Cd-doped 3C-SiC (F-43m, 7.6×10²⁰ cm⁻³, 1.56% of Si sites substituted), periodic array of neutral dopants, at the undoped r2SCAN lattice, site symmetry -43m by r2SCAN (remark: not checked against measurements) → mean nearest-neighbor distance of Cd 2.155 Å, displacement of Cd from the lattice site 0.00 Å, magnetic moment per dopant 2 μB, mean nearest-neighbor distance of the replaced atom in the undoped host 1.887 Å